Computed values

HSE06 run on (100) SrAu₂SiSe₄ surface [I222, #23], 6.6 Å film finished: calculated minimum direct energy gap = 3.307 eV
HSEsol run on ScHfTaO₆ [P4₂nm, #102] finished: calculated minimum direct energy gap = 5.149 eV
HISS+SOC run on (010) alpha-La₂WO₆ surface, 8.8 Å film finished: calculated minimum direct energy gap = 5.354 eV
HSE06 run on (112̄0) GaAl₃BAs₅ surface [R3m, #160], 7.8 Å film finished: calculated minimum direct energy gap = 1.725 eV
SCAN+rVV10 run on Ca₂BiF [P4/nmm, #129] finished: calculated minimum direct energy gap = 1.039 eV
HSE06 run on SrCaZnP₂ [Cmc2₁, #36] finished: calculated minimum direct energy gap = 1.878 eV
HSE06 run on (100) TlSe-type InGaTe₂ surface, 8.3 Å film finished: calculated minimum direct energy gap = 1.019 eV
LDA run on HgSe (mercury(II) selenide) [Pmmn, #59], (100) surface, 8.7 Å film finished: calculated minimum direct energy gap = 0.708 eV; vs measured: bulk HgSe (F-43m): band gap 0.0 eV (zero-gap material)
GGA-PBEsol run on RbK₂I₃ [P3̄m1, #164] finished: calculated minimum direct energy gap = 3.829 eV
SCAN+rVV10 run on CdHg₄ZnS₆ [Cm, #8] finished: calculated minimum direct energy gap = 0.251 eV
r²SCAN run on KAuTe2 [P4/mbm], (100) surface, 12.1 Å film finished: calculated minimum direct energy gap = 1.149 eV
HSE06 run on AgCuIn₂S₄ [I4̄2m, #121] finished: calculated minimum direct energy gap = 1.143 eV
rev-vdW-DF2 run on MgSn₃O₄ [C2/m, #12] finished: calculated minimum direct energy gap = 1.208 eV
HSE06 run on (110) Rb₂PtH₆ surface [Fm3̄m, #225], 11.9 Å film finished: calculated minimum direct energy gap = 5.048 eV
HSE06 run on In₄GaAs₄Sb [Imm2, #44] finished: calculated minimum direct energy gap = 0.200 eV
HISS run on (010) α-osmium tetraphosphide surface, 4.7 Å film finished: calculated minimum direct energy gap = 1.155 eV; vs measured: bulk OsP4 (h, triclinic, P-1): band gap 0.6 eV (powder, 450 to 500 K, thermal gap, twice the resistivity activation energy, resistivity vs temperature)